First-principles data

Formula & System & Method & Remark & (+2/+1) charge transition level above the VBM of GaN [eV] & Energy from the +2/+1 defect transition level up to the GaN CBM [eV] & +2/+1 CTL referenced to the VBM of amorphous SiO$_{2}$ [eV] & Trap level (+2/+1) below E$_{C}$ of a-SiO$_{2}$ [eV] \\
\hline
O vacancy close to the GaN(1$\bar{1}$00)/SiO$_{2}$ interface & 1.5 Å from interface 1 in a-SiO$_{2}$, coordinated by 2 Si & HSE06 hybrid DFT & one site in one model; one charge is only metastable; the defect moves or rebonds away from this site; a nearby site is lower; a lower state of another sort isn't counted; this method missed its lab check & 4.26 & -1.05 & 5.20 & 2.27 \\